First-principles data

CuP2MoSe6 in C2 by rev-vdW-DF2 → volume 23 Å³ per atom